Compound & Space group & System & Functional & Result \\
\hline
Au6AgSn8 & R-3 & In substituting for Sn (6-fold site), 1 in 16 & r2SCAN & DOS within ~0.4 eV of E$_{F}$ 0.381 states/eV per atom \\
AtCaF & P4/nmm, No. 129 & - & vdW-DF2 & calculated bandgap 3.04 eV \\